Calculated properties

Cs5F2H3 (C2/m, #12), +1.2% (001) biaxial strain; r²SCAN; longest Cs bond length in the first coordination shell: 3.175 Å; out-of-plane strain normal to (001): -0.836 %
AgCsKSb (P21/m, #11), -1.2% (001) biaxial strain; HSE; longest Cs bond length in the first coordination shell: 4.213 Å; out-of-plane strain normal to (001): 1.476 %
Cs2Pb2Se4Sr (C2/m, #12), -1% (001) biaxial strain; r²SCAN; longest Cs bond length in the first coordination shell: 4.550 Å; out-of-plane strain normal to (001): 0.723 %
AuClCs2 (Cmcm, #63), +2.4% (001) biaxial strain; HSE; longest Cs bond length in the first coordination shell: 3.722 Å; out-of-plane strain normal to (001): -1.936 %
Cl3Cs2Tl (Immm, #71), +1.5% (001) biaxial strain; HSE; longest Cs bond length in the first coordination shell: 3.550 Å; out-of-plane strain normal to (001): -1.291 %
black orthorhombic caesium lead iodide, -1% (001) biaxial strain; HSE; longest Cs bond length in the first coordination shell: 4.341 Å; out-of-plane strain normal to (001): 0.845 %